First-principles data

At the rev-vdW-DF2//r2SCAN+rVV10 level, tricarbonyl(trimethylenemethane)ruthenium adsorbed on a full inhibitor layer of (dimethylamino)trimethylsilane (bound by SiMe3(NMe2) → SiC3H9* + C2H6N*; 0.8 per nm²) on bare amorphous HfO2 (1.19 nm² cell) (remark: not checked against measurements; one patch of a glass that a learned potential made) shows a molecular adsorption energy (negative if bound) of -0.85 eV.
At the transition-state theory on HSE06-D3(BJ)//r2SCAN+rVV10 level, the reaction N-H* + RuCp2 → N-Ru(C5H5)* + CpH (RuCp2 = bis(cyclopentadienyl)ruthenium) on (101)-oriented α-cristobalite SiO2 capped with 4.9 NH2 per nm² of surface (cell footprint 1.63 nm², gas pressure set to 10 Pa) (remark: r2SCAN+rVV10 missed its lab check on sticking probabilities; a higher saddle may lie on the way; the slab has a lower form; the surface is metastable, as it has a lower form) shows a Arrhenius activation energy of the reaction from the adsorbed state (250 °C) of 2.58 eV, a log10 of the rate constant of the reaction from the adsorbed state in s⁻¹ (250 °C) of -12.7, a log10 of the reverse rate constant in s⁻¹ (250 °C) of 8.2 and a log10 of the reaction probability per collision (250 °C) of -22.1.
According to rev-vdW-DF2//r2SCAN+rVV10, the reaction CH3O3S* → CH3O2S* + O* at a full inhibitor layer of methanesulfonic acid (bound by MeSO3H → CH3SO3* + ½ H2; 5.6 per nm²) on clean TiN (100) facet (supercell area of 1.78 nm²) (remark: r2SCAN+rVV10 missed its lab check on layers' densities and losses) has an activation barrier of 1.81 eV.